DFT results

## amorphous HfO2 with 6.7 OH per nm², reaction [C8H17S]* + Hf(NMe2)4 → NMe2* + [C8H17S]Hf(NMe2)3 (Hf(NMe2)4 = tetrakis(dimethylamido)hafnium) at a full inhibitor layer of 1-octanethiol (bound by OctSH + OH* → C8H17S* + H2O; 4.2 per nm²), less one molecule per cell,, 1.19 nm² cell
r²SCAN+rVV10 results
remark: not checked against measurements; one patch of a glass that a learned potential made
energy of the adsorbed products relative to the separated reactants: -0.15 eV

## clean (110) facet of W, reaction SiH3(NiPr2) → SiH3* + NiPr2* (SiH3(NiPr2) = (diisopropylamino)silane) at a full inhibitor layer of aniline (bound by aniline → C6H6N* + ½ H2; 2.7 per nm²), surface cell area 1.48 nm²
optB88-vdW//r²SCAN+rVV10 results
remark: not checked against measurements; other bonds change too; the inhibitors move aside, over an unknown barrier
energy of the adsorbed products relative to the separated reactants: 0.68 eV

## bare Cu(111), reaction Ir(MeCp)(chd) → Ir(MeCp)* + chd* (Ir(MeCp)(chd) = (1,3-cyclohexadiene)(methylcyclopentadienyl)iridium), 0.88 nm² cell
r²SCAN+rVV10 results
remark: not checked against measurements
energy of the adsorbed products relative to the separated reactants: -1.00 eV

## fully OH-covered 4H-SiC(0001) with one OH on each top Si site, reaction O-H* + Hf(MeCp)2Me(OMe) → O-Hf(MeCp)2Me* + MeOH (Hf(MeCp)2Me(OMe) = methoxo(methyl)bis(methylcyclopentadienyl)hafnium), surface cell area 0.98 nm²
HSE06-D3(BJ)//r²SCAN+rVV10 results
remark: not checked against measurements; on the hexagonally stacked one of this polytype's two terraces
ΔE_r for non-interacting reactants going to non-interacting products: 0.52 eV

## clean (110) facet of Mo, reaction InCp → In* + C5H5* (InCp = (cyclopentadienyl)indium) at a full inhibitor layer of butanethiol (bound by BuSH → C4H9S* + ½ H2; 5.9 per nm²), surface cell area 1.54 nm²
optB88-vdW//r²SCAN+rVV10 results
remark: not checked against measurements; other bonds change too; the inhibitors move aside, over an unknown barrier
energy of the adsorbed products relative to the separated reactants: 1.73 eV

## a-MoO3 with 4.1 OH/nm² (Mo native oxide model), reaction [C4H9S]* + Ru(tmm)(CO)3 → [C4H9S]Ru(tmm)(CO)2* + CO (Ru(tmm)(CO)3 = tricarbonyl(trimethylenemethane)ruthenium) at a full inhibitor layer of butanethiol (bound by BuSH + OH* → C4H9S* + H2O; 4.1 per nm²), less one molecule per cell,, surface cell area 1.46 nm²
HSE06-D3(BJ)//r²SCAN+rVV10 results
remark: not checked against measurements; one patch of a glass that a learned potential made
energy of the adsorbed products relative to the separated reactants: 0.44 eV
ΔE_r for non-interacting reactants going to non-interacting products: 0.28 eV

## a-SiO2 with a surface OH coverage of 4.1 per nm², reaction Ru(tmm)(CO)3 → Ru(tmm)(CO)2* + CO (Ru(tmm)(CO)3 = tricarbonyl(trimethylenemethane)ruthenium) at a full inhibitor layer of phenol (bound by phenol + OH* → C6H5O* + H2O; 4.1 per nm²), less one molecule per cell,, surface cell area 1.45 nm²
rev-vdW-DF2//r²SCAN+rVV10 results
remark: not checked against measurements; a product has no bond to the surface, and might desorb; one patch of a glass that a learned potential made; the slab has a lower form
energy of the adsorbed products relative to the separated reactants: 1.78 eV
ΔE_r for non-interacting reactants going to non-interacting products: 2.05 eV

## dimerized Si(100)-(2×1) slab bearing one NH2 per dimer along one side of the row and one H per dimer along the other, reaction [C4H9S]* + MoO2Cl2 → Cl* + [C4H9S]MoO2Cl at a full inhibitor layer of butanethiol (bound by BuSH + NH2* → C4H9S* + NH3; 3.4 per nm²), surface cell area 1.18 nm²
HSE06-D3(BJ)//r²SCAN+rVV10 results
remark: not checked against measurements
energy of the adsorbed products relative to the separated reactants: -0.65 eV
ΔE_r for non-interacting reactants going to non-interacting products: 0.26 eV